DFT results

| crystal | symmetry | system | method | result |
|---|---|---|---|---|
| cubic VAg3 | Pm-3m, #221 | - | TM | density of states within about 0.2 eV of the Fermi level 0.576 states/eV per atom; mean Fermi velocity 3.912 10⁵ m/s; spin polarisation near the Fermi level 17.47 %; largest spin moment on one atom 2.597 μB |
| orthorhombic NbAg2 | Immm, #71 | - | DFT (PBEsol) | density of states within about 0.2 eV of the Fermi level 0.551 states/eV per atom; shear modulus (Hill average) 39.62 GPa; Young's modulus (Hill average) 109.7 GPa; Poisson's ratio (Hill average) 0.384; longitudinal speed of sound in a polycrystal 4.543 km/s; transverse speed of sound in a polycrystal 1.970 km/s |
| orthorhombic Ca2HfNb3Ir4 | C222, #21 | pressurized to 4 GPa | LAK | density of states within about 0.2 eV of the Fermi level 0.338 states/eV per atom |
| orthorhombic Ni2Co7 | Immm, #71 | - | DFT (PBEsol) | density of states within about 0.2 eV of the Fermi level 1.067 states/eV per atom; spin polarisation near the Fermi level -71.48 %; largest spin moment on one atom 1.691 μB |
| δ′-niobium mononitride | P6_3/mmc, #194 | [0001], [1-100] shear strain component = +2.25% | LAK | density of states within about 0.2 eV of the Fermi level 0.166 states/eV per atom; mean Fermi velocity 4.509 10⁵ m/s |
| Nb2Hf2C3 | R3m | on the lattice of Cr2Hf2C3 | DFT (PBEsol) | density of states within about 0.2 eV of the Fermi level 0.413 states/eV per atom |
| monoclinic Fe2CoPd3 | P2/m, #10 | - | optB88-vdW+SOC | density of states within about 0.2 eV of the Fermi level 0.965 states/eV per atom; largest spin moment on one atom 2.934 μB; largest orbital moment on one atom, in size 0.113 μB |
| tetragonal TiTaRu2Ga4 | P4mm, #99 | keeping the TiTaRu2Al4 lattice | r2SCAN-L | density of states within about 0.2 eV of the Fermi level 0.673 states/eV per atom |